| compound | space group | theory | net magnetic moment [μB per atom] |
|---|---|---|---|
| Al4Th | Imma, orthorhombic | BEEF-vdW | 0.00 |